At the r²SCAN+rVV10 level, Au_5/Gr (lowest-lying isomer found, unreacted with the support) (remark: this method missed its lab check; a larger cell may hold a lower, longer shape) shows an E$_{b}$/n relative to isolated adatoms (positive = attractive) of 1.59 eV, a detachment energy of one atom to an isolated adatom of 1.83 eV, an energy per atom relative to the bulk metal of 1.73 eV, an E$_{b}$/n relative to isolated gas-phase atoms (positive = bound) of 2.09 eV and a ΔE of fission into supported clusters of size 3 and 2 of 1.86 eV.

At the PBEsol level, an adsorbed tungsten cluster of 2 atoms on clean ZrN(100) (lowest-lying isomer found, unreacted with the support) (remark: the same calculation in r2SCAN+rVV10 missed its lab check) shows an E$_{b}$/n relative to isolated adatoms (positive = attractive) of 1.14 eV, a detachment energy of one atom to an isolated adatom of 2.27 eV, an energy per atom relative to the bulk metal of 3.21 eV and an E$_{b}$/n relative to isolated gas-phase atoms (positive = bound) of 5.93 eV.

At the r²SCAN+rVV10 level, a cluster of 6 Pd atoms on the clean W termination of WC(0001) (lowest-lying isomer found, unreacted with the support) (remark: this method missed its lab check; a larger cell may hold a lower, longer shape) shows an E$_{b}$/n relative to isolated adatoms (positive = attractive) of 0.17 eV, a detachment energy of one atom to an isolated adatom of 0.33 eV, an E$_{b}$/n relative to isolated gas-phase atoms (positive = bound) of 5.04 eV, a ΔE of fission into supported clusters of size 4 and 2 of 0.53 eV and a ΔE of fission into supported clusters of size 3 and 3 of 0.49 eV.

At the RPBE level, an adsorbed platinum cluster of 2 atoms on clean TaC(100) (lowest-lying isomer found, unreacted with the support) (remark: the same calculation in r2SCAN+rVV10 missed its lab check) shows an E$_{b}$/n relative to isolated adatoms (positive = attractive) of 0.25 eV, a detachment energy of one atom to an isolated adatom of 0.50 eV, an energy per atom relative to the bulk metal of 0.43 eV and an E$_{b}$/n relative to isolated gas-phase atoms (positive = bound) of 4.40 eV.

According to PBEsol, a 2-atom Nb cluster on bare TiN(100) (lowest form found, unreacted with the surface) (remark: the same calculation in r2SCAN+rVV10 missed its lab check) has an E$_{b}$/n relative to isolated adatoms (positive = attractive) of 1.48 eV, a detachment energy of one atom to an isolated adatom of 2.96 eV and an energy per atom relative to the bulk metal of 2.25 eV.

According to r²SCAN+rVV10, Co_3 on clean Ta-terminated θ-TaN(0001) (lowest-lying isomer found, unreacted with the support) (remark: this method missed its lab check; the program warned about an electronic state; the slab's magnetism may be an artefact; its magnetic state differs between methods) has an E$_{b}$/n relative to isolated adatoms (positive = attractive) of -0.03 eV, a detachment energy of one atom to an isolated adatom of 0.01 eV and an E$_{b}$/n relative to isolated gas-phase atoms (positive = bound) of 4.76 eV.

At the PBEsol level, adsorbed Ag cluster of size n = 6 on Al(111) (lowest-lying isomer found, unreacted with the support) (remark: the same calculation in r2SCAN+rVV10 missed its lab check; a larger cell may hold a lower, longer shape) shows an E$_{b}$/n relative to isolated adatoms (positive = attractive) of 0.37 eV, a detachment energy of one atom to an isolated adatom of 0.55 eV, an energy per atom relative to the bulk metal of 0.21 eV, an E$_{b}$/n relative to isolated gas-phase atoms (positive = bound) of 2.87 eV, a ΔE of fission into supported clusters of size 4 and 2 of 0.76 eV and a ΔE of fission into supported clusters of size 3 and 3 of 0.68 eV.

At the rev-vdW-DF2 level, a 5-atom rhodium nucleus on the surface of monolayer MoS$_{2}$ (lowest-lying isomer found, unreacted with the support) (remark: the same calculation in r2SCAN+rVV10 missed its lab check) shows an E$_{b}$/n relative to isolated adatoms (positive = attractive) of 0.74 eV, a detachment energy of one atom to an isolated adatom of 0.93 eV, an energy per atom relative to the bulk metal of 2.10 eV and an E$_{b}$/n relative to isolated gas-phase atoms (positive = bound) of 4.01 eV.

At the r²SCAN+rVV10 level, a 4-atom Au cluster on bare Ge(100), with buckled dimers (p(2×2)) (lowest form found, unreacted with the surface) (remark: this method missed its lab check; may include a change of the surface itself; rests on an intact structure that is metastable against reacting with the surface; the flat form isn't level) shows an E$_{b}$/n relative to isolated adatoms (positive = attractive) of 0.21 eV.

According to r²SCAN+rVV10, a 2-atom Co cluster on Ru(0001), with a full layer of H in fcc hollows (most stable structure found, including reactions with the surface) (remark: this method missed its lab check; it reacts with the surface, and a lower structure may well be missing) has an E$_{b}$/n relative to isolated adatoms (positive = attractive) of 0.65 eV and an E$_{b}$/n relative to isolated gas-phase atoms (positive = bound) of 3.81 eV.

According to rev-vdW-DF2, an adsorbed tantalum cluster of 3 atoms on clean GaAs(110) (most stable structure found, including reactions with the surface) (remark: the same calculation in r2SCAN+rVV10 missed its lab check; may include a change of the surface itself; it reacts with the surface, and a lower structure may well be missing) has an E$_{b}$/n relative to isolated adatoms (positive = attractive) of 1.19 eV, an energy per atom relative to the bulk metal of 1.56 eV and an E$_{b}$/n relative to isolated gas-phase atoms (positive = bound) of 6.69 eV.

According to r²SCAN+rVV10, a 6-atom molybdenum cluster on the bare (0001) face of β-Si$_{3}$N$_{4}$ (lowest-lying isomer found, unreacted with the support) (remark: this method missed its lab check; the surface is metastable, as it has a lower form; the flat form isn't level) has an E$_{b}$/n relative to isolated adatoms (positive = attractive) of -0.20 eV, an energy per atom relative to the bulk metal of 1.08 eV, an E$_{b}$/n relative to isolated gas-phase atoms (positive = bound) of 4.91 eV, a ΔE of fission into supported clusters of size 4 and 2 of -0.92 eV and a ΔE of fission into supported clusters of size 3 and 3 of -1.46 eV.

At the rev-vdW-DF2 level, the W_4 cluster on α-Al$_{2}$O$_{3}$(0001) hydroxylated with 15.3 bridging OH per nm² (lowest-lying isomer found, unreacted with the support) (remark: the same calculation in r2SCAN+rVV10 missed its lab check; may include a change of the surface itself; rests on an intact structure that is metastable against reacting with the surface) shows an E$_{b}$/n relative to isolated adatoms (positive = attractive) of 3.50 eV, a detachment energy of one atom to an isolated adatom of 4.88 eV, an energy per atom relative to the bulk metal of 3.97 eV, an E$_{b}$/n relative to isolated gas-phase atoms (positive = bound) of 4.77 eV and a ΔE of fission into supported clusters of size 2 and 2 of 5.60 eV.

At the r²SCAN+rVV10 level, a 2-atom Rh cluster on monolayer MoSe2 (lowest form found, unreacted with the surface) (remark: this method missed its lab check; rests on an intact structure that is metastable against reacting with the surface) shows an E$_{b}$/n relative to isolated adatoms (positive = attractive) of 0.26 eV, a detachment energy of one atom to an isolated adatom of 0.53 eV, an energy per atom relative to the bulk metal of 2.84 eV and an E$_{b}$/n relative to isolated gas-phase atoms (positive = bound) of 2.95 eV.

At the PBEsol level, Rh_2 on H-terminated α-cristobalite SiO$_{2}$(101) (Si-H density 4.9 nm⁻²) (most stable structure found, including reactions with the surface) (remark: the same calculation in r2SCAN+rVV10 missed its lab check; it reacts with the surface, and a lower structure may well be missing) shows an E$_{b}$/n relative to isolated adatoms (positive = attractive) of 1.08 eV, an energy per atom relative to the bulk metal of 2.28 eV and an E$_{b}$/n relative to isolated gas-phase atoms (positive = bound) of 4.40 eV.

According to PBEsol, adsorbed Pd cluster of size n = 6 on Cu(100) (lowest-lying isomer found, unreacted with the support) (remark: the same calculation in r2SCAN+rVV10 missed its lab check; a larger cell may hold a lower, longer shape) has an E$_{b}$/n relative to isolated adatoms (positive = attractive) of 0.34 eV, an energy per atom relative to the bulk metal of 0.19 eV, an E$_{b}$/n relative to isolated gas-phase atoms (positive = bound) of 4.26 eV, a ΔE of fission into supported clusters of size 4 and 2 of 0.68 eV and a ΔE of fission into supported clusters of size 3 and 3 of 0.74 eV.

According to r²SCAN+rVV10, adsorbed Ir cluster of size n = 4 on Rh(111) (lowest-lying isomer found, unreacted with the support) (remark: this method missed its lab check; the slab's magnetism may be an artefact) has an E$_{b}$/n relative to isolated adatoms (positive = attractive) of 0.92 eV, a detachment energy of one atom to an isolated adatom of 1.48 eV, an energy per atom relative to the bulk metal of 1.50 eV, an E$_{b}$/n relative to isolated gas-phase atoms (positive = bound) of 6.08 eV and a ΔE of fission into supported clusters of size 2 and 2 of 1.90 eV.

According to RPBE, In_2 on bare β-Mo$_{2}$N-type tetragonal W$_{2}$N(001) (lowest-lying isomer found, unreacted with the support) (remark: the same calculation in r2SCAN+rVV10 missed its lab check; the surface is metastable, as it has a lower form) has an E$_{b}$/n relative to isolated adatoms (positive = attractive) of -0.11 eV, a detachment energy of one atom to an isolated adatom of -0.21 eV and an E$_{b}$/n relative to isolated gas-phase atoms (positive = bound) of 2.40 eV.

At the PBEsol level, a 6-atom Ag cluster on bare monoclinic HfO2(-111) (lowest form found, unreacted with the surface) (remark: the same calculation in r2SCAN+rVV10 missed its lab check) shows an E$_{b}$/n relative to isolated adatoms (positive = attractive) of 1.25 eV, a detachment energy of one atom to an isolated adatom of 1.88 eV, an energy per atom relative to the bulk metal of 1.08 eV, an E$_{b}$/n relative to isolated gas-phase atoms (positive = bound) of 2.01 eV, a ΔE of fission into supported clusters of size 4 and 2 of 1.15 eV and a ΔE of fission into supported clusters of size 3 and 3 of 1.98 eV.

According to HSE06+D3(BJ)//r²SCAN+rVV10, an adsorbed tin cluster of 2 atoms on clean AlN(10$\bar{1}$0) (lowest-lying isomer found, unreacted with the support) (remark: the same calculation in r2SCAN+rVV10 missed its lab check) has an E$_{b}$/n relative to isolated adatoms (positive = attractive) of 0.32 eV, a detachment energy of one atom to an isolated adatom of 0.65 eV and an E$_{b}$/n relative to isolated gas-phase atoms (positive = bound) of 3.24 eV.

According to PBEsol, a 3-atom Sn cluster on Ta(110) (lowest form found, unreacted with the surface) (remark: the same calculation in r2SCAN+rVV10 missed its lab check) has an E$_{b}$/n relative to isolated adatoms (positive = attractive) of 0.28 eV and a detachment energy of one atom to an isolated adatom of 0.45 eV.

At the PBEsol level, Co_3 adsorbed on Si(100)-(2×1) with every dimer terminated as NH$_{2}$–Si–Si–H and all NH$_{2}$ ends on the same side of the row (most stable structure found, including reactions with the surface) (remark: the same calculation in r2SCAN+rVV10 missed its lab check; an atom lies within the surface; may include a change of the surface itself; it reacts with the surface, and a lower structure may well be missing) shows an E$_{b}$/n relative to isolated adatoms (positive = attractive) of 0.01 eV.

According to RPBE, an adsorbed nickel cluster of 3 atoms on clean NiAl(110) (lowest-lying isomer found, unreacted with the support) (remark: the same calculation in r2SCAN+rVV10 missed its lab check) has an E$_{b}$/n relative to isolated adatoms (positive = attractive) of 0.17 eV, a detachment energy of one atom to an isolated adatom of 0.36 eV, an energy per atom relative to the bulk metal of 0.73 eV and an E$_{b}$/n relative to isolated gas-phase atoms (positive = bound) of 3.41 eV.

At the r²SCAN+rVV10 level, a 2-atom Cu cluster on a single sheet of h-BN (lowest-lying isomer found, unreacted with the support) (remark: this method missed its lab check) shows an E$_{b}$/n relative to isolated adatoms (positive = attractive) of 1.08 eV, a detachment energy of one atom to an isolated adatom of 2.16 eV, an energy per atom relative to the bulk metal of 2.48 eV and an E$_{b}$/n relative to isolated gas-phase atoms (positive = bound) of 1.65 eV.

At the RPBE level, an adsorbed ruthenium cluster of 4 atoms on clean IrO$_{2}$(110) (lowest-lying isomer found, unreacted with the support) (remark: the same calculation in r2SCAN+rVV10 missed its lab check; may include a change of the surface itself; the thin slab distorts) shows an E$_{b}$/n relative to isolated adatoms (positive = attractive) of 1.23 eV and a detachment energy of one atom to an isolated adatom of 2.35 eV.

At the RPBE level, a 2-atom Al cluster on Pt(111) (lowest form found, unreacted with the surface) (remark: the same calculation in r2SCAN+rVV10 missed its lab check) shows an E$_{b}$/n relative to isolated adatoms (positive = attractive) of -0.05 eV, a detachment energy of one atom to an isolated adatom of -0.10 eV, an energy per atom relative to the bulk metal of -1.21 eV and an E$_{b}$/n relative to isolated gas-phase atoms (positive = bound) of 4.37 eV.

According to r²SCAN+rVV10, an adsorbed tungsten cluster of 5 atoms on clean TiC(100) (lowest-lying isomer found, unreacted with the support) (remark: this method missed its lab check) has an E$_{b}$/n relative to isolated adatoms (positive = attractive) of 1.19 eV, a detachment energy of one atom to an isolated adatom of 1.13 eV, an energy per atom relative to the bulk metal of 2.13 eV and an E$_{b}$/n relative to isolated gas-phase atoms (positive = bound) of 6.22 eV.

At the rev-vdW-DF2 level, a 3-atom rhodium nucleus on the surface of monolayer MoTe$_{2}$ (lowest-lying isomer found, unreacted with the support) (remark: the same calculation in r2SCAN+rVV10 missed its lab check; rests on an intact structure that is metastable against reacting with the surface) shows an E$_{b}$/n relative to isolated adatoms (positive = attractive) of 0.42 eV, an energy per atom relative to the bulk metal of 2.32 eV and an E$_{b}$/n relative to isolated gas-phase atoms (positive = bound) of 3.79 eV.

According to rev-vdW-DF2, Ru_5/1T-SnS$_{2}$ (monolayer) (lowest-lying isomer found, unreacted with the support) (remark: the same calculation in r2SCAN+rVV10 missed its lab check; a much lower form may have been missed; rests on an intact structure that is metastable against reacting with the surface; a cluster reacted with the surface in this method; the flat form isn't level) has an E$_{b}$/n relative to isolated adatoms (positive = attractive) of -0.30 eV, a detachment energy of one atom to an isolated adatom of -1.80 eV, an energy per atom relative to the bulk metal of 1.80 eV, an E$_{b}$/n relative to isolated gas-phase atoms (positive = bound) of 5.36 eV and a ΔE of fission into supported clusters of size 3 and 2 of 2.74 eV.

According to PBEsol, Ru_6/1T-PtSe$_{2}$ (monolayer) (lowest-lying isomer found, unreacted with the support) (remark: the same calculation in r2SCAN+rVV10 missed its lab check; rests on an intact structure that is metastable against reacting with the surface) has an E$_{b}$/n relative to isolated adatoms (positive = attractive) of 1.30 eV, a detachment energy of one atom to an isolated adatom of 2.50 eV, an energy per atom relative to the bulk metal of 2.50 eV, an E$_{b}$/n relative to isolated gas-phase atoms (positive = bound) of 5.27 eV and a ΔE of fission into supported clusters of size 3 and 3 of 4.29 eV.

At the r²SCAN+rVV10 level, adsorbed Sb cluster of size n = 2 on W(110) (lowest-lying isomer found, unreacted with the support) (remark: this method missed its lab check) shows an E$_{b}$/n relative to isolated adatoms (positive = attractive) of -0.12 eV, a detachment energy of one atom to an isolated adatom of -0.23 eV and an E$_{b}$/n relative to isolated gas-phase atoms (positive = bound) of 4.82 eV.

According to r²SCAN+rVV10, adsorbed W cluster of size n = 3 on Ir(111) (lowest-lying isomer found, unreacted with the support) (remark: this method missed its lab check) has an E$_{b}$/n relative to isolated adatoms (positive = attractive) of 0.26 eV, a detachment energy of one atom to an isolated adatom of 1.04 eV, an energy per atom relative to the bulk metal of 1.43 eV and an E$_{b}$/n relative to isolated gas-phase atoms (positive = bound) of 6.92 eV.